Calculated properties

Calculations on the calcium molybdenum oxide CaMoO3 (P2_1/m) with r²SCAN+rVV10 yield a ρ of 5.47 g cm⁻³, a formation energy ΔE_cp relative to the most competing phases of 45 meV/atom and a cohesive energy per atom of 6.00 eV per atom. Measurements on CaMoO3 (perovskite type, Pnma) find a density of 5.171 g/cm³ (X-ray cell volume). Calculations on the sodium barium iron oxide NaBaFe3O6 (Ia-3) with r²SCAN+U yield a ρ of 4.47 g cm⁻³ and a formation energy ΔE_cp relative to the most competing phases of 197 meV/atom. Calculations on the calcium manganese nitride CaMnN2 (P2_1/c) with PBEsol yield a ρ of 3.98 g cm⁻³, a formation energy ΔE_cp relative to the most competing phases of 3 meV/atom and a density of states at the Fermi level of 0.58 per eV per atom. With r2SCAN, we obtain for GeV2O7 (R-3c) a ρ of 3.10 g cm⁻³, a formation energy ΔE_cp relative to the most competing phases of 1 meV/atom and a cohesive energy per atom of 5.59 eV per atom. With r²SCAN+rVV10, we obtain for Os2HfSn intermetallic (Fm-3m) a ρ of 16.99 g cm⁻³, a formation energy ΔE_cp relative to the most competing phases of 40 meV/atom and a cohesive energy per atom of 7.18 eV per atom. With r2SCAN, we obtain for the hafnium tungsten nitride Hf3WN6 (Cmc2_1) (ISPIN = 1) a ρ of 10.93 g cm⁻³ and a cohesive energy per atom of 7.01 eV per atom. With r²SCAN+rVV10, we obtain for BiMg2Se3F (P-1) a ρ of 5.66 g cm⁻³, a formation energy ΔE_cp relative to the most competing phases of 60 meV/atom and a cohesive energy per atom of 3.73 eV per atom. Calculations on Zr2CO2 (P2_1/m) with r²SCAN+rVV10 yield a ρ of 6.17 g cm⁻³, a formation energy ΔE_cp relative to the most competing phases of 49 meV/atom, a cohesive energy per atom of 7.72 eV per atom and a density of states at the Fermi level of 0.05 per eV per atom. With r²SCAN+rVV10, we obtain for BiMoSbSe5 (P1) a ρ of 6.22 g cm⁻³, a formation energy ΔE_cp relative to the most competing phases of 61 meV/atom and a cohesive energy per atom of 3.56 eV per atom. With r2SCAN, we obtain for InWO (P-1) a ρ of 9.69 g cm⁻³, a formation energy ΔE_cp relative to the most competing phases of 75 meV/atom, a cohesive energy per atom of 5.38 eV per atom and a density of states at the Fermi level of 0.27 per eV per atom. Calculations on the manganese iron ruthenium oxide Mn2FeRuO6 (R3) with r²SCAN+U yield a ρ of 5.61 g cm⁻³ and a formation energy ΔE_cp relative to the most competing phases of 66 meV/atom. With r²SCAN+rVV10, we obtain for GaSn3As5 (P3m1) a ρ of 5.67 g cm⁻³, a formation energy ΔE_cp relative to the most competing phases of 75 meV/atom, a cohesive energy per atom of 3.28 eV per atom and a density of states at the Fermi level of 0.06 per eV per atom. With r2SCAN, we obtain for the tungsten manganese aluminum silicide WMn2Al2Si4 (I4/mmm) a ρ of 6.78 g cm⁻³, a formation energy ΔE_cp relative to the most competing phases of 40 meV/atom, a cohesive energy per atom of 4.75 eV per atom and a density of states at the Fermi level of 0.13 per eV per atom. Calculations on the barium yttrium nickel oxide BaYNiO4 (P-1) with r²SCAN+U yield a ρ of 6.23 g cm⁻³ and a formation energy ΔE_cp relative to the most competing phases of 58 meV/atom. Calculations on the titanium chromium manganese carbide TiCrMnC (P4/mmm) with PBEsol yield a ρ of 6.44 g cm⁻³, a formation energy ΔE_cp relative to the most competing phases of 67 meV/atom and a density of states at the Fermi level of 0.42 per eV per atom. Calculations on Cu2Co3O5 (C2/m) with r²SCAN+U yield a ρ of 6.50 g cm⁻³ and a formation energy ΔE_cp relative to the most competing phases of 46 meV/atom.